First-principles data

## LiTlGeF₆ (P312)
r²SCAN results
mean Bader charge (Li): 0.92 e
mean Bader charge (Tl): 0.94 e
mean Bader charge (Ge): 2.79 e
mean Bader charge (F): -0.77 e